Simulation summary

We ran DFT (LDA) on zinc blende boron nitride ((001) biaxial strain, ε = -1%) and found that its effective mass of electrons is 0.38 m_e. When CuZnN (F-43m, #216) is calculated with MACE-MPA-0 (machine-learned potential) (remark: without LO-TO splitting), the maximum zone-center phonon frequency (no LO-TO splitting) is 170 cm⁻¹. As measured, unstrained GaAs (F-43m) has a band gap of 1.42 eV (300 K, bulk). When cubic gallium arsenide ((001) biaxial strain, ε = +1.5%) is calculated with GW (G0W0 from PBE), the calculated lowest direct bandgap is 0.737 eV. When GeSi3 (P-4m2, #115) ((110) biaxial strain, ε = +1.2%) is calculated with PBE0, the calculated lowest direct bandgap is 2.084 eV.